DFT results

[PBEsol on HSE06 geometries] monoclinic HfO₂, scandium–titanium complex (Sc_Hf–Ti_Hf), charge 0, spin 1/2, about C1 symmetry, nucleus: Hf with 7 O at 2.05 to 2.23 Å, 2.23 Å from the atom with the most spin (remark: a lower, rearranged state exists; the isotropic part lacks core polarization): Hf-177 isotropic HFCC = -11.8 MHz, axial part (A∥ − A_iso)/2 of the ¹⁷⁷Hf hyperfine tensor = -0.30 MHz
[DD-r²SCAN] wurtzite GaN, beryllium–magnesium complex (Be_Ga–Mg_Ga), μ_tot(q = -1) = 1 μB, μ_tot(q = -2) = 0 μB (remark: the pair isn't bound at some charges): offset ΔQ of the potential energy curve minima for charge states -1 and -2 = 1.52 amu^½ Å, largest atom displacement on changing charge state, -1/-2 = 0.13 Å
[DD-PBE0 on HSE06 geometries] hexagonal La₂O₃ (P-3m1, #164), antimony atom occupying a lanthanum lattice site, charge +1, spin 1/2, about C3v symmetry, nucleus: La with 7 O at 2.34 to 2.66 Å, 3.65 Å from the atom with the most spin, mean of 3 alike (remark: this charge is never the stable one; the isotropic part lacks core polarization): isotropic hyperfine constant a_iso of ¹³⁹La = 8.12 MHz, b(¹³⁹La) (A∥ = a_iso + 2b) = 0.89 MHz
[rev-vdW-DF2] hydroxylated α-cristobalite SiO₂(101) (single silanols, 4.9 OH/nm²), band of the O-H stretch of OH bonded to Si (the higher in wavenumber of 2 such; one mode per cell) at the reacting site after the step Y-O-H* + HfCl4 → Y-O-HfCl3* + HCl (earlier: YCp3 binds at O-H and loses Cp as CpH, then H2O replaces the grafted group's Cp with OH, releasing CpH (twice)), cell area 1.6 nm² (remark: one OH had gained or lost an atom beforehand, which the equation doesn't show; the product may have lower forms): average bond length for the stretching mode = 0.970 Å